Calculated properties

r²SCAN predicts that a Zn atom (bonded to 5 O; 2.44 Å from the defect) at interstitial H (charge +1; as a hydroxyl; nearest metals Zn at 2.4 Å, Zn at 2.4 Å, Zn at 2.4 Å, In at 2.5 Å and In at 2.7 Å) in amorphous indium zinc oxide with an atomic In:Zn ratio of 1:3 (remark: such values missed their lab check; a learned potential made the glass) has a quadrupole coupling C_Q of ⁶⁷Zn of 11.8 MHz and a field-gradient asymmetry η of 0.70.
r2SCAN+rVV10 on r2SCAN geometries gives interstitial Ru in a-SiN:H with 20 at.% H (charge -1, Fermi level at mid-gap, mean over cells' lowest sites) (remark: not checked against measurements; the glass is a bond-switching model; the glass settled further in some cells) a solution energy (against bulk Ru) of 2.32 eV and a solution energy (against a free Ru atom) of -4.35 eV.
ωB97X-D3(BJ) gives the transition state of the gas-phase ligand exchange TiF4 + Al(C2H5)3 → Ti(C2H5)F3 + Al(C2H5)2F (singlet path, step 2 of 2) a Al-F distance (bond that the reaction forms) of 1.72 Å and a Al-F Mayer bond order (bond that the reaction forms) of 0.78.
PBE0-D3(BJ)//ωB97X-D3(BJ) gives the dipolar dissociation (DD) channel e⁻ + HfCl(NH2)2 → [NH2]⁻ + [HfCl(NH2)]⁺ + e⁻ (gas phase) (remark: not checked against measurements) a thermochemical threshold energy at 0 K of 10.69 eV.
DD-PBE0 predicts that a substitutional nitrogen impurity (N_O) in an amorphous oxide of In and Ga in the atomic ratio 3:1 (mean over sites, Fermi level at the conduction band minimum, against ½N2 and ½O2) (remark: a learned potential made the glass; not checked against measurements, and a related check on crystals missed; a single hole may be bound too weakly) has a formation energy (charge 0) of 4.77 eV.
r2SCAN+rVV10//rev-vdW-DF2 gives the reaction Hf(CH2)* → Hf* + CH2* on Hf/N-terminated HfN(100) (remark: this method puts whole depositions too far uphill; the program warned about an electronic state) a reaction energy (each species adsorbed separately) of 1.33 eV.
ωB97X-D3(BJ) predicts that gaseous HfF4(thf)⁻ (doublet, anion of: tetrafluoro(tetrahydrofuran)hafnium) (remark: the ion is at best metastable) has a zero-point energy of 3.449 eV.
GGA-PBEsol gives vacancy-compensated Be-doped Pca2₁ ZrO2, Be on 3.12% of cation sites and vacancies on 1.56% of O sites ((111) film at -2% biaxial strain, one quasi-random Zr31BeO63 cell, single domain, axis 1 the long one and 3 along the polarization as counted from fluorite) (remark: not checked against measurements) an elastic constant C44 of 80 GPa, an elastic constant C55 of 88 GPa and an elastic constant C66 of 118 GPa.
harmonic transition-state theory on rev-vdW-DF2 predicts that the reaction SiCl3N(CH3)2* → N(CH3)2* + SiCl3* on Si/Ti-terminated C54-TiSi2(131) (axes a < b < c) (remark: this method missed its lab check on barriers; only an estimate, as no saddle converged; further bonds break past the saddle) has a log10 of the forward rate constant in s⁻¹ (200 °C) of 3.7, a log10 of the forward rate constant in s⁻¹ (300 °C) of 5.4, a log10 of the forward rate constant in s⁻¹ (400 °C) of 6.6, a log10 of the backward rate constant in s⁻¹ (300 °C, per site at unit coverages) of -10.3 and a log10 of the reaction probability per collision from the gas (300 °C) of -3.2.
LDA on r2SCAN+rVV10 geometries gives a metal-ferroelectric-metal stack of (001)-oriented P4mm PbTiO3 and Pt(001) electrodes at zero bias (25 cation planes thick, ending in PbO, fcc Pt strained to fit the film, abrupt single-domain model) (remark: the same calculation in HSE06 missed its lab check) an electron barrier (interface that the polarization points away from) of 1.00 eV, an electron barrier (interface that the polarization points toward) of 0.66 eV, a hole barrier (interface that the polarization points away from) of 0.63 eV and a hole barrier (interface that the polarization points toward) of 0.98 eV.
rev-vdW-DF2 predicts that the band of the skeletal bend at CH bonded to two C (mixed with the C-C stretch of CH bonded to two C; skeletal bend at C bonded to two C and Si; the higher in wavenumber of 2 such; one mode per cell) at the reacting site after the step O-H* + SiPh(OMe)3 → O-SiPh(OMe)2* + MeOH on OH-terminated α-cristobalite SiO2(101) with 4.9 single Si-OH groups per nm² (1.6 nm² cell) (remark: such values missed their lab check in r2SCAN+rVV10; the product may have lower forms) has a harmonic wavenumber of 992 cm-1.
a mean-field microkinetic model on rev-vdW-DF2 (worse than guessing on published processes) predicts that thermal ALD of Ru on Ru(0001) using RuF5 and HCHO (doses: 10 Pa for 2 s then 100 Pa for 10 s, with 5 s purges) (remark: this model missed its lab check; by-products leave only because the model's crowding weakens their binding; self-limited growth; the outcome rests on a by-product's vapour pressure, which is very unsure; growth may be false, as it's under a layer whose volatility is assumed) has a net Ru growth per cycle (100 °C) of 0.38 atoms/nm².
GGA-PBEsol predicts that a 4-atom Ru nanocluster on the hydroxylated α-Al2O3(0001) surface carrying 15.3 bridging OH per nm² (unreacted with the surface) (remark: the same calculation in r2SCAN+rVV10 missed its lab check; its magnetic state differs between methods; the flat form isn't level) has an energy of the heaped or upright form less the flat-lying form of -0.46 eV.
optB88-vdW//rev-vdW-DF2 gives Co(Me-amd)2 adsorbed on Co(0001) (Me-amd: N,N'-dimethylacetamidinate) (remark: the same calculation in rev-vdW-DF2 missed its lab check) an adsorption energy (negative if bound) of -3.42 eV and a formation energy (against Co(s), CH4(g), NH3(g) and H2(g)) of 6.95 eV.
rev-vdW-DF2 predicts that HCO(ads) → CO(ads) + H(ads) on the W(110) surface has a C-H distance in the transition state (breaking bond) of 1.45 Å, a magnitude of the transition state's imaginary frequency (rigid slab) of 677 cm-1, a net Bader charge on the adsorbate in the transition state of -1.07 e and a zero-point correction to the forward barrier of -0.14 eV.
rev-vdW-DF2 gives NBN(ads) → BN(ads) + N(ads) on the Mo(110) surface (remark: this method missed its lab check) an activation barrier from the adsorbed reactant of 1.00 eV.
r²SCAN gives a complex of a H interstitial defect and a vacant N site (H_i–Vac_N) in AlN (aluminum nitride) (charge 0, Cs symmetry, atom: the defect's H, with 2 Al as neighbours) a single-atom (Einstein) wavenumber (stiffest axis, with all other atoms held) of 2194 cm-1, a single-atom (Einstein) wavenumber (middle axis, with all other atoms held) of 1090 cm-1 and a single-atom (Einstein) wavenumber (softest axis, with all other atoms held) of 1005 cm-1.
rev-vdW-DF2 gives the reaction NH3* + Cl* → NH2* + HCl* on Al-terminated Al3Ta(110) (remark: not checked against measurements) a reaction energy (each species adsorbed separately) of 1.00 eV.
transition-state theory on r2SCAN+rVV10 predicts that butyl(dimethylamino)dimethylsilane adsorbed on bare Cu(111) (1.48 nm² cell) has a Arrhenius activation energy of molecular desorption (250 °C) of 1.26 eV, a log10 of the prefactor of molecular desorption in s⁻¹ (250 °C) of 19.3, a log10 of the rate constant of molecular desorption in s⁻¹ (150 °C) of 4.3, a log10 of the rate constant of molecular desorption in s⁻¹ (250 °C) of 7.2, a log10 of the rate constant of molecular desorption in s⁻¹ (350 °C) of 9.1 and a log10 of the rate constant of molecular desorption in s⁻¹ (450 °C) of 10.5.
r2SCAN-D4//ωB97X-D3(BJ) gives the gas-phase dissociative ionization e⁻ + SiCl3(OMe) → SiCl3 + OCH3⁺ (rearranged) + 2 e⁻ (remark: not checked against measurements) a thermochemical threshold energy at 0 K of 12.10 eV.
transition-state theory on HSE06-D3(BJ)//r2SCAN+rVV10 gives the reaction O-H* + HfCp(NMe2)3 → O-Hf(C5H5)(NMe2)2* + HNMe2 (HfCp(NMe2)3 = (cyclopentadienyl)tris(dimethylamido)hafnium) on OH-terminated amorphous Ta2O5 (4.7 OH nm⁻²) (1.27 nm² cell, gas at 10 Pa) (remark: r2SCAN+rVV10 missed its lab check on sticking probabilities; an upper limit; no saddle was found; one patch of a glass that a learned potential made; the slab has a lower form) a log10 of the net rate per site in s⁻¹, ignoring competing reactions (150 °C) of 4.1, a log10 of the net rate per site in s⁻¹, ignoring competing reactions (250 °C) of 4.1, a log10 of the net rate per site in s⁻¹, ignoring competing reactions (350 °C) of 4.0 and a log10 of the net rate per site in s⁻¹, ignoring competing reactions (450 °C) of 4.0.
HSE predicts that one added water molecule (whole or as two hydroxyls) in amorphous In-Zn oxide (In:Zn = 2:1) (at a site beside a void where it rests at charge 0 as two hydroxyls, with O bonded to In at 2.19 Å, In at 2.22 Å, In at 2.29 Å, and O bonded to In at 2.14 Å, In at 2.22 Å, In at 2.50 Å) (remark: a learned potential made the glass; not checked against measurements, and a related check on crystals missed; one site in one model) has an energy as two hydroxyls less that as the whole molecule of -0.32 eV.
HSE06 + Boltzmann transport with a constant mean free path predicts that YIr4B4 (yttrium iridium boride) [P4_2/n, #86] (r2SCAN structure) (remark: the same calculation in r2SCAN missed its lab check; so anisotropic that a polycrystal's value can lie far from the mean) has an ordinary weak-field Hall coefficient at 295 K (negative if electron-like) (field along a) of 8.87 ×10⁻¹⁰ m³/C, an ordinary weak-field Hall coefficient at 295 K (negative if electron-like) (field along c) of 36.4 ×10⁻¹⁰ m³/C and an ordinary weak-field Hall coefficient at 295 K (negative if electron-like) (averaged over directions) of 18.0 ×10⁻¹⁰ m³/C.
RPBE + defect scattering theory predicts that a Si substitutional (SiAl) in Al (aluminum) [Fm-3m, #225] has a residual resistivity in the dilute limit of 0.566 μΩ cm per at.%.